Formula	Symmetry	Method	Average distance d_avg from Mg to the 4 nearest atoms [Å]
ordered Mg₀.₅Hg₀.₅GaAlS₃Se	P1	r2SCAN meta-GGA	2.497